Calculated properties

With HSE, we obtain for the (101) face of PtPd2Al [I4/mcm, #140] (6.7-Å-thick slab) an electronic density of states near the Fermi level (within about 0.2 eV) of 0.381 states/eV per atom.
With HSE, we obtain for the (10-10) face of Cr3Fe3GeAs2 [P-62m, #189] (10.2-Å-thick slab) (remark: doubtful) an electron work function of 4.20 eV.
With optB88-vdW, we obtain for Ir substituting for W in WAl12 [Im-3] (1 in 4) (remark: doubtful: it includes the strain energy of another functional's geometry) a substitutional energy of -1.61 eV.
With LDA, we obtain for Cu(Ni) in MgNi2P2 [I4/mmm, #139] (1 out of 10) an electronic density of states near the Fermi level (within about 0.4 eV) of 0.394 states/eV per atom.